compound & space group & system & method & remark & top zone-centre optical mode [cm^-1] \\
\hline
LaOH & R-3m & on the lattice of AcOH & r²SCAN+D3(BJ) & without LO-TO splitting & 785 \\
Mg$_{4}$Sb$_{2}$O & I4/mmm & - & HSE & without LO-TO splitting & 373 \\